## Fe6Co2N, thin (101)-oriented layer, thickness t ≈ 8 Å (ordered-cell indices), Mn substitution at the outermost Co sites
HSE06 results
remark: doubtful
work function Φ: 4.29 eV

## NbPt6Ga (P4/mmm), neutral Pt vacancy (next to 4 Ga and 8 Pt), 32-atom cell
r2SCAN results
electronic density of states near the Fermi level (within about 0.4 eV): 0.413 states/eV per atom

## In4Ga2As5Sb (P2)
HLE16 results
calculated energy separation between the highest filled and lowest empty states: 0.000 eV

## wurtzite MgSe
r2SCAN results
a-axis lattice constant: 4.223 Å
cell length c: 6.812 Å
measured: a = 4.145, c = 6.723 Å (hexagonal)

## PtNi2Si3 (R3m), neutral Si-on-Pt antisite defect (SiPt), supercell of 24 atoms
r2SCAN results
mean outward relaxation of the nearest neighbours around the defect: -0.058 Å
largest host-atom relaxation distance: 0.305 Å

## FeGaGe (Fddd), (010) surface, 6.4 Å thin film
HSE12s results
work function Φ: 3.91 eV

## AgMnO2 (C2/m), neutral vacant O site (VO), vs. pure elements, 36 atoms/cell
HSE06 results
remark: not the ground state; doubtful: it includes the strain energy of another functional's geometry
E_f: 3.57 eV

## famatinite-type Cu3AsSe4
HISS results
electronic density of states near the Fermi level (within about 0.4 eV): 0.006 states/eV per atom

## Zr3NiCu2Al3 (P-62m), (10-10) surface, 22.5 Å thin film
HSE06 results
electronic density of states near the Fermi level (within about 0.2 eV): 0.338 states/eV per atom

## antiperovskite Ba3SnO (Pm-3m)
PBEsol results
aggregate compressional wave velocity VP: 3.711 km s⁻¹
S-wave velocity of the polycrystalline material: 2.220 km s⁻¹
Debye temperature from elastic constants: 230.9 K

## RuNiSi (P3m1), Pt on the Ru site (PtRu) (next to 5 Ni, 3 Ru and 6 Si), with 16.7% platinum
r²SCAN+rVV10 results
electronic density of states near the Fermi level (within about 0.4 eV): 0.553 states/eV per atom

## ScCu9Ga2 (R-3m), In on the Ga site (InGa), 1 of 8 replaced
HSE06 results
substitution energy E_sub: -0.19 eV

## ScGaAl2O6 (P-3m1)
PBE0 results
calculated max. energy gap near EF: 5.944 eV
calculated energy separation between the highest filled and lowest empty states: 5.944 eV

## YbPdBi (F-43m), (110) surface, 7.0 Å thin film
PBEsol results
work function Φ: 3.83 eV

## V2PdNi (Cmmm)
r2SCAN results
incompressibility: 220 GPa

## WO3 (Pbcn)
optB88-vdW results
calculated max. energy gap near EF: 1.540 eV
calculated energy separation between the highest filled and lowest empty states: 1.540 eV
measured: WO3 (P21/c): band gap 2.62 eV

## Li3AcBi2 (P-3m1), (11-20) surface, 7.1 Å film
r²SCAN+SOC results
remark: doubtful: it includes the strain energy of another functional's geometry
specific surface energy: 0.70 J/m²

## Cs2TiClBr5 (I4mm), (100) surface, 14.9 Å thin film
r2SCAN results
conduction band minimum below the vacuum level: 4.87 eV

## VPd (P4/mmm), (110) surface, 3.8 Å thin film
r2SCAN results
specific surface energy: 2.27 J/m²

## PtPdAuBi (F-43m), neutral vacant Pd site (VPd), supercell of 32 atoms
PBEsol results
mean outward relaxation of the nearest neighbours around the defect: -0.037 Å
largest host-atom relaxation distance: 0.052 Å

## Ta3Mo (I4/mmm), neutral Ta-on-Mo antisite defect (TaMo), supercell of 32 atoms
PBEsol results
electronic density of states near the Fermi level (within about 0.4 eV): 1.092 states/eV per atom

## ordered W0.4Mo0.6S1.8Se0.2, neutral Se-on-S antisite defect (SeS) (site 1 of 9) in a sheet, supercell of 30 atoms
r2SCAN results
remark: doubtful
conduction band minimum below the vacuum level: 4.06 eV

## Ni3Si (Pm-3m), Au on the Si site (AuSi), with 25% gold
LDA results
electronic density of states near the Fermi level (within about 0.4 eV): 1.135 states/eV per atom
spin polarization near EF: -4.53 %
cell spin magnetic moment: 0.593 μ_B
largest on-site spin moment: 0.051 μ_B

## K2AuCoO4 (Amm2)
PBEsol results
Hill shear modulus: 16.29 GPa
modulus of elasticity (Hill average): 42.42 GPa
largest on-site spin moment: 1.464 μ_B
isotropic Poisson ratio (VRH): 0.302
aggregate compressional wave velocity VP: 3.575 km s⁻¹
S-wave velocity of the polycrystalline material: 1.904 km s⁻¹

## delafossite CuAlO2 (R-3m), Ru substituting for Al, 1 in 7
optB88-vdW results
remark: doubtful
calculated max. energy gap near EF: 1.155 eV

## ScRuCo2C (P4/mmm)
MACE-MPA-0 (machine-learned potential) results
incompressibility: 176 GPa

## Ga8Ge (C2/m), Sn on the Ga site (SnGa) (next to 8 Ga and 1 Ge), 1 of 24 replaced
BEEF-vdW results
remark: doubtful: it includes the strain energy of another functional's geometry
substitution energy E_sub: 0.16 eV

## FrAuI2Cl (I4/mmm), (100) surface, 4.1 Å film
HISS results
conduction band minimum below the vacuum level: 4.70 eV

## HCoOCl (P6_3mc), (11-20) surface, 4.9 Å thin film
PBEsol results
conduction band minimum below the vacuum level: 5.69 eV

## PdPS (Pbcn), sheet, 1 layer
HSE06+D3 results
average nearest-neighbor distance: 2.161 Å
height difference Δz between the highest and lowest atoms: 4.134 Å
a-axis lattice constant: 5.628 Å
length of lattice vector b: 5.663 Å

## NaLiMnS2 (P1)
r2SCAN results
a-axis lattice constant: 4.012 Å
length of lattice vector b: 4.012 Å
cell length c: 6.743 Å

## Y4RuCu3 (P4/mmm), (110) surface, 7.2 Å thin film
BEEF-vdW results
electronic density of states near the Fermi level (within about 0.2 eV): 0.856 states/eV per atom